First-principles data

formula, case, theory, remark, magnetization integrated over the atomic spheres of the SiF2(OH) at 127.3 fs [μB], magnetization integrated over the atomic spheres of the SiF2(OH) at 164.8 fs [μB], magnetization integrated over the atomic spheres of the SiF2(OH) at 204.96 fs [μB]
a-SiO2 with free OH (reconstructed) + 5.5 HF nm⁻², "recoil ejection of SiF2(OH) from the surface, single trajectory, recoil energy 14.24 eV, whole SiF2(OH) group kicked along the outward surface normal, 1 Si–O bond to the surface, group's Si atom 1.40 Å below the topmost atom, 1.45 nm² cell, 0 K", r²SCAN molecular dynamics, a learned potential made the glass, 0.40, 0.46, 0.48